Simulation summary

wurtzite ZnO (P63mc), vacancy of O next to interstitial H, net spin 0 μB at charge +3 and 1 μB at charge +2, in a metastable form at charge +3 by HISS + one-dimensional multiphonon theory with HSE06 coupling (remark: one charge is never the lowest (negative U); the pair isn't bound at some charges; one vibration describes it poorly; from an extrapolated curve; near or past the s-wave limit, so it only shows fast capture; such values missed their lab check badly, and real capture can be far faster) -> electron capture cross section by direct multiphonon emission at 300 K for the defect in charge state +3 5.2e-12 cm²
the gas-phase dissociative electron attachment e⁻ + AlCl(NHtBu) → Al(NHtBu) + Cl⁻ by B2GP-PLYP-D3(BJ)//ωB97X-D3(BJ) (remark: not checked against measurements) -> thermochemical threshold at 0 K -0.16 eV
2H-tungsten diselenide, vanadium-on-tungsten substitution by HSE06 (remark: not converged with the cell's size; this method missed its lab check on levels) -> ZPL energy for electron capture by the 0 charge state 1.22 eV, Franck–Condon shift for electron capture at charge 0 0.01 eV, emission peak energy for radiative electron capture in charge state 0 1.21 eV, PL FWHM (300 K, electron capture, initial charge 0) 0.05 eV
hydroxylated β-Ga2O3(010), with 5.8 terminal OH and 5.8 bridging OH per nm², band of the bend of OH bonded to two Ga (mixed with the bend of OH bonded to Ga; the 5th highest in wavenumber of 6 such; 5 modes per cell), 1.4 nm² cell by PBEsol (remark: not checked against measurements) -> infrared intensity I⊥ (per cell, field perpendicular to the surface plane) 51 km/mol
amorphous Al2O3 with 7.2 OH per nm², inhibitor layer of benzenethiol (bound by PhSH + OH* → C6H5S* + H2O), 1.11 nm² cell by ωB97M-V//r²SCAN+rVV10 (remark: r2SCAN+rVV10 missed its lab check on layers' densities and losses; one patch of a glass that a learned potential made; the slab has a lower form) -> ΔE per molecule added, θ = 0 → 0.9 nm⁻² -0.27 eV, ΔE per molecule added, θ = 0.9 → 1.8 nm⁻² -0.18 eV
c-silicon, complex of substitutional gallium and hydrogen in an interstitial position, charge 0, Cs symmetry, local vibrational mode: the highest of 2, mainly a stretch of Si-H by r²SCAN (remark: rough, as the stretch pulls hard on its neighbours) -> harmonic vibrational frequency 2268 cm⁻¹, harmonic wavenumber for a supercell of 64 lattice sites with single-k-point sampling 2220 cm⁻¹, ω_harm (defect H → D) 1619 cm⁻¹
wurtzite AlN (P63mc), Sb on Al's site, charge -2 by PBEsol (partly with r²SCAN force constants) + T-matrix (remark: not checked against measurements; the defect's scattering is probably a little low; a weak resonance can come from the cell's size; from a small supercell, whose images affect the defect strongly) -> resonance frequency for phonon scattering 2.2 THz
an isolated pair of neutral Xe and Lu atoms, lowest electronic state found, relative to the separate atoms by scalar-relativistic Hartree-Fock (remark: not checked against measurements) -> interatomic potential at 0.4 Å 8307.9 eV, interatomic potential at 0.45 Å 5715.5 eV, interatomic potential at 0.5 Å 4063.3 eV, interatomic potential at 0.6 Å 2210.7 eV, interatomic potential at 0.7 Å 1265.6 eV, interatomic potential at 0.8 Å 753.3 eV